Computed values

| formula | symmetry | method | computed E_g [eV] |
|---|---|---|---|
| Zn₂MgP₂ | R3m, #160 | r2SCAN+rVV10 | 1.18 |